- V₃TeBr₇ (P3m1, trigonal): r²SCAN+rVV10 maximum local moment m_max 1.93 μB, volume magnetization μ0M 0.24 T, E(lowest non-FM order) − E(FM) 10 meV per magnetic atom
- Co₃K₄F₁₂ (P4/mmm, tetragonal): r²SCAN+U maximum local moment m_max 3.09 μB, volume magnetization μ0M 0.22 T, E(lowest non-FM order) − E(FM) -67 meV per magnetic atom